Calculated properties

FeCo3 [P4/mmm], -1% biaxial strain in the (001) plane by PBEsol -> net magnetization 1.8 Bohr magnetons per atom